First-principles data

crystal & space group & case & theory & remark & result \\
\hline
4H-carborundum & P6$_{3}$mc & magnesium substitutional on silicon neighboring a silicon-on-carbon antisite defect, on the hexagonal site of Si and the quasi-cubic site of C, magnetic moment 1 μB at charge +1 and 0 μB at charge 0, metastable configuration at charge 0 & HSE06 + one-dimensional multiphonon theory & it has rearranged away from the named sites; one charge is never the lowest (negative U); other routes probably dominate; such values missed their lab check badly, and real capture can be far faster & direct non-radiative multiphonon capture cross-section for electrons at room temperature, defect initially in charge state +1 1.1e-22 cm²; direct non-radiative multiphonon capture cross-section for electrons at 150 K, defect initially in charge state +1 2.4e-23 cm²; direct non-radiative multiphonon capture cross-section for electrons at 450 K, defect initially in charge state +1 5.1e-22 cm²; electron capture coefficient C$_{n}$ at room temperature by direct multiphonon capture, initial charge state +1 2.1e-15 cm³/s; activation energy of the electron capture cross-section near 300 K, charge state +1 0.08 eV \\
monoclinic hafnium dioxide & P2$_{1}$/c & interstitial hydrogen atom neighboring an oxygen self-interstitial, total spin moment of 1 μB in the 0 charge state and 0 μB in the -1 charge state & HSE06 + one-dimensional multiphonon theory & one charge is never the lowest (negative U); the host also self-traps holes; from an extrapolated curve; near or past the s-wave limit, so it only shows fast capture; such values missed their lab check badly, and real capture can be far faster & direct multiphonon hole capture cross-section at room temperature, charge state -1 3.8e-14 cm²; direct multiphonon hole capture cross-section at 150 K, charge state -1 7.8e-14 cm²; direct multiphonon hole capture cross-section at 450 K, charge state -1 2.4e-14 cm²; C$_{p}$ (300 K, direct multiphonon capture, defect charge q = -1 before capture) 2.5e-07 cm³/s; activation energy of the hole capture cross section near 300 K for charge state -1 -0.03 eV \\
c-boron nitride & - & manganese substitutional on boron, total magnetic moment 1 μB for q = +1 and 2 μB for q = 0, metastable configuration at q = 0 & DD-r²SCAN + one-dimensional multiphonon theory with HSE06 coupling & a lower electronic state was found; a real capture probably passes through an excited state; other routes probably dominate; such values missed their lab check badly, and real capture can be far faster & direct multiphonon hole capture cross-section at room temperature, charge state 0 6.8e-22 cm² \\
elemental silicon & - & interstitial fluorine atom neighboring an interstitial oxygen atom, total spin moment of 0 μB in the +1 charge state and 1 μB in the 0 charge state & HISS + one-dimensional multiphonon theory with HSE06 coupling & one charge is never the lowest (negative U); from an extrapolated curve; such values missed their lab check badly, and real capture can be far faster & direct non-radiative multiphonon capture cross-section for electrons at room temperature, defect initially in charge state +1 3.3e-14 cm² \\
α-aluminium oxide & - & technetium substitutional on aluminum, total spin moment of 1 μB in the +3 charge state and 2 μB in the +2 charge state & HSE06 + one-dimensional multiphonon theory & the repulsion is overstated; depends on where the coupling is taken; such values missed their lab check badly, and real capture can be far faster & direct multiphonon hole capture cross-section at room temperature, charge state +2 6.9e-24 cm²; direct multiphonon hole capture cross-section at 450 K, charge state +2 6.5e-23 cm²; C$_{p}$ (300 K, direct multiphonon capture, defect charge q = +2 before capture) 5.5e-17 cm³/s; activation energy of the hole capture cross section near 300 K for charge state +2 0.15 eV \\
tetragonal hafnium(IV) silicate & I4$_{1}$/amd & antimony substitutional on hafnium, total spin moment of 0 μB in the +1 charge state and 1 μB in the 0 charge state & r²SCAN + one-dimensional multiphonon theory with HSE06 coupling & one charge is never the lowest (negative U); other routes probably dominate; such values missed their lab check badly, and real capture can be far faster & direct multiphonon hole capture cross-section at room temperature, charge state 0 5.6e-22 cm² \\
gallium mononitride & - & iron substitutional on gallium neighboring an indium substitutional on gallium, total spin moment of 4 μB in the +1 charge state and 5 μB in the 0 charge state & DD-r²SCAN + one-dimensional multiphonon theory with HSE06 coupling & from an extrapolated curve; such values missed their lab check badly, and real capture can be far faster & direct multiphonon hole capture cross-section at room temperature, charge state 0 1.8e-14 cm² \\
cadmium(II) telluride & - & tellurium self-interstitial, total spin moment of 1 μB in the +1 charge state and 0 μB in the 0 charge state & HSE06 + one-dimensional multiphonon theory & from an extrapolated curve; such values missed their lab check badly, and real capture can be far faster & direct multiphonon hole capture cross-section at room temperature, charge state 0 9.9e-16 cm²; direct multiphonon hole capture cross-section at 150 K, charge state 0 1.3e-15 cm²; direct multiphonon hole capture cross-section at 450 K, charge state 0 7.5e-16 cm²; C$_{p}$ (300 K, direct multiphonon capture, defect charge q = 0 before capture) 1.3e-08 cm³/s; activation energy of the hole capture cross section near 300 K for charge state 0 -0.02 eV \\
anatase titanium(IV) oxide & I4$_{1}$/amd & yttrium substitutional on titanium, total spin moment of 1 μB in the 0 charge state and 0 μB in the -1 charge state & HSE06 + one-dimensional multiphonon theory & the same atoms are lower as another defect; other routes probably dominate; such values missed their lab check badly, and real capture can be far faster & direct non-radiative multiphonon capture cross-section for electrons at room temperature, defect initially in charge state 0 6.8e-22 cm²; direct non-radiative multiphonon capture cross-section for electrons at 150 K, defect initially in charge state 0 2.3e-22 cm²; direct non-radiative multiphonon capture cross-section for electrons at 450 K, defect initially in charge state 0 2e-21 cm²; electron capture coefficient C$_{n}$ at room temperature by direct multiphonon capture, initial charge state 0 8.6e-15 cm³/s; activation energy of the electron capture cross-section near 300 K, charge state 0 0.06 eV \\
β-Ga2O3 & C2/m & Mo on Ga's site, on the Ga site with 4 O neighbours at a mean 1.84 Å, net spin 0 μB at charge +3 and 1 μB at charge +2, in a metastable form at charge +2 & HSE06 + one-dimensional multiphonon theory & other routes probably dominate; such values missed their lab check badly, and real capture can be far faster & direct non-radiative multiphonon capture cross-section for electrons at room temperature, defect initially in charge state +3 5.7e-17 cm²; direct non-radiative multiphonon capture cross-section for electrons at 150 K, defect initially in charge state +3 2e-17 cm²; direct non-radiative multiphonon capture cross-section for electrons at 450 K, defect initially in charge state +3 1.9e-16 cm²; electron capture coefficient C$_{n}$ at room temperature by direct multiphonon capture, initial charge state +3 1.3e-09 cm³/s; activation energy of the electron capture cross-section near 300 K, charge state +3 0.07 eV \\
alpha-quartz silicon(IV) oxide & P3$_{2}$21 & arsenic substitutional on silicon neighboring a zirconium substitutional on silicon, total spin moment of 0 μB in the +1 charge state and 1 μB in the 0 charge state & r²SCAN + one-dimensional multiphonon theory with HSE06 coupling & one charge is never the lowest (negative U); one vibration describes it poorly; such values missed their lab check badly, and real capture can be far faster & direct multiphonon hole capture cross-section at room temperature, charge state 0 1.9e-16 cm² \\
β-trisilicon tetranitride & - & carbon substitutional on silicon neighboring a titanium substitutional on silicon, total magnetic moment 0 μB for q = -2 and 1 μB for q = -3, metastable configuration at q = -3 & r²SCAN + one-dimensional multiphonon theory with HSE06 coupling & the spin is unsure; the repulsion is overstated; such values missed their lab check badly, and real capture can be far faster & direct non-radiative multiphonon capture cross-section for electrons at room temperature, defect initially in charge state -2 1.3e-20 cm² \\
zinc-blende InP & F-43m & Re on In's site, net spin 2 μB at charge +2 and 1 μB at charge +1 & HISS + one-dimensional multiphonon theory with HSE06 coupling & other routes probably dominate; such values missed their lab check badly, and real capture can be far faster & direct multiphonon hole capture cross-section at room temperature, charge state +1 3e-21 cm² \\
aluminium nitride & - & osmium substitutional on aluminum, total spin moment of 1 μB in the 0 charge state and 2 μB in the -1 charge state & HSE06 + one-dimensional multiphonon theory & such values missed their lab check badly, and real capture can be far faster & direct non-radiative multiphonon capture cross-section for electrons at room temperature, defect initially in charge state 0 4.5e-20 cm²; direct non-radiative multiphonon capture cross-section for electrons at 150 K, defect initially in charge state 0 3.5e-20 cm²; direct non-radiative multiphonon capture cross-section for electrons at 450 K, defect initially in charge state 0 8.3e-20 cm²; electron capture coefficient C$_{n}$ at room temperature by direct multiphonon capture, initial charge state 0 9.6e-13 cm³/s; activation energy of the electron capture cross-section near 300 K, charge state 0 0.03 eV \\
ordered Hf$_{0.5}$Zr$_{0.5}$O$_{2}$ & Pc & interstitial nitrogen atom, total spin moment of 0 μB in the -1 charge state and 1 μB in the -2 charge state & HISS + one-dimensional multiphonon theory with HSE06 coupling & one charge is never the lowest (negative U); such values missed their lab check badly, and real capture can be far faster & direct non-radiative multiphonon capture cross-section for electrons at room temperature, defect initially in charge state -1 5.6e-22 cm² \\
InGaZnO4 & P2/m & Li on Zn's site next to Sn on In's site, with its cations ordered, on the In site with 6 O neighbours at a mean 2.19 Å, net spin 1 μB at charge +1 and 0 μB at charge 0, in a metastable form at charge +1 & DD-r²SCAN + one-dimensional multiphonon theory with HSE06 coupling & the pair isn't bound at some charges; other routes probably dominate; such values missed their lab check badly, and real capture can be far faster & direct non-radiative multiphonon capture cross-section for electrons at room temperature, defect initially in charge state +1 7.9e-24 cm² \\
C-type yttrium(III) oxide & - & zinc substitutional on yttrium, 6-fold O-coordinated Y site, mean distance 2.28 Å, total magnetic moment 1 μB for q = 0 and 0 μB for q = -1 & r²SCAN + one-dimensional multiphonon theory with HSE06 coupling & the same atoms are lower as another defect; the host also self-traps holes; from an extrapolated curve; near or past the s-wave limit, so it only shows fast capture; such values missed their lab check badly, and real capture can be far faster & direct multiphonon hole capture cross-section at room temperature, charge state -1 1.2e-14 cm² \\
monoclinic ZrO2 & P21/c & Pd on Zr's site, net spin 0 μB at charge 0 and 1 μB at charge -1 & HSE06 + one-dimensional multiphonon theory & from an extrapolated curve; such values missed their lab check badly, and real capture can be far faster & direct non-radiative multiphonon capture cross-section for electrons at room temperature, defect initially in charge state 0 6.7e-21 cm²; direct non-radiative multiphonon capture cross-section for electrons at 150 K, defect initially in charge state 0 1.9e-21 cm²; direct non-radiative multiphonon capture cross-section for electrons at 450 K, defect initially in charge state 0 3.7e-20 cm²; electron capture coefficient C$_{n}$ at room temperature by direct multiphonon capture, initial charge state 0 4.5e-14 cm³/s; activation energy of the electron capture cross-section near 300 K, charge state 0 0.09 eV \\
tetragonal SrTiO3 & I4/mcm & Mn on Ti's site, net spin 3 μB at charge 0 and 4 μB at charge -1 & r²SCAN + one-dimensional multiphonon theory with HSE06 coupling & depends on the cell's size; may include a distortion of the host itself; other routes probably dominate; such values missed their lab check badly, and real capture can be far faster & direct multiphonon hole capture cross-section at room temperature, charge state -1 4.8e-18 cm² \\
bixbyite indium sesquioxide & Ia$\bar{3}$ & titanium substitutional on indium neighboring an indium vacancy, at In sites with 6 O neighbors (average 2.18 Å) and 6 O neighbors (average 2.19 Å), spin moment 1 μB in the -1 charge state and 0 μB in the -2 charge state, with the -1 charge state in a metastable structure & HISS + one-dimensional multiphonon theory with HSE06 coupling & one charge is never the lowest (negative U); such values missed their lab check badly, and real capture can be far faster & direct non-radiative multiphonon capture cross-section for electrons at room temperature, defect initially in charge state -1 1.8e-17 cm² \\
zinc-blende SiGe & F-43m & B on Ge's site next to a vacancy of Ge, an ordered alloy, net spin 1 μB at charge 0 and 0 μB at charge -1 & DD-r²SCAN + one-dimensional multiphonon theory with HSE06 coupling & the same atoms are lower as another defect; the spin is unsure; a lower electronic state was found; from an extrapolated curve; near or past the s-wave limit, so it only shows fast capture; such values missed their lab check badly, and real capture can be far faster & direct multiphonon hole capture cross-section at room temperature, charge state -1 2.2e-13 cm² \\
diamond-cubic Ge & Fd-3m & P on Ge's site next to P on Ge's site, net spin 0 μB at charge +2 and 1 μB at charge +1 & HSE06 + one-dimensional multiphonon theory & the pair isn't bound at some charges; other routes probably dominate; such values missed their lab check badly, and real capture can be far faster & direct multiphonon hole capture cross-section at room temperature, charge state +1 7.2e-23 cm²; direct multiphonon hole capture cross-section at 150 K, charge state +1 3e-23 cm²; direct multiphonon hole capture cross-section at 450 K, charge state +1 8.8e-23 cm²; C$_{p}$ (300 K, direct multiphonon capture, defect charge q = +1 before capture) 1.3e-15 cm³/s; activation energy of the hole capture cross section near 300 K for charge state +1 0.02 eV \\
gallium monoarsenide & - & arsenic-on-gallium antisite defect neighboring an interstitial hydrogen atom, total magnetic moment 0 μB for q = +1 and 1 μB for q = 0, metastable configuration at q = +1 & HISS + one-dimensional multiphonon theory with HSE06 coupling & one charge is never the lowest (negative U); from an extrapolated curve; other routes probably dominate; such values missed their lab check badly, and real capture can be far faster & direct non-radiative multiphonon capture cross-section for electrons at room temperature, defect initially in charge state +1 2.1e-23 cm² \\
cubic Sc2O3 & Ia-3 & N on O's site, net spin 1 μB at charge 0 and 0 μB at charge -1 & r²SCAN + one-dimensional multiphonon theory with HSE06 coupling & from an extrapolated curve; other routes probably dominate; near or past the s-wave limit, so it only shows fast capture; such values missed their lab check badly, and real capture can be far faster & direct multiphonon hole capture cross-section at room temperature, charge state -1 1.4e-14 cm² \\